Simulation summary

At the RPBE//rev-vdW-DF2 level, the reaction Ru(CH2CHCHCH2)(PhEt)* → Ru(cyclo[C(CH2CH2)CHCHCHCHCH])(CH2CHCHCH2)* + H* on Ru(10-15) precovered with 5.9 NH per nm² (1.69 nm² cell, PhEt: ethylbenzene) (remark: the layer rearranges into a higher form than its reference, and a lower one may exist; the barrier may be far too high, as the path may not begin at the reactant's lowest pose; the search may have missed a lower arrangement of the layer; the reactant is unbound in this method, so this means little) shows an intrinsic activation energy of the surface step, from the adsorbed reactant of 1.59 eV. According to RPBE//rev-vdW-DF2, the reaction CH3CH2CH2CH2* → CH3CH2CH2CH* + H* on Al/Cu-terminated η2-CuAl(001) (axes b < c < a) (remark: the barrier may be too low, as DFT didn't follow the whole path) has an intrinsic activation energy of the surface step, from the adsorbed reactant of 1.97 eV.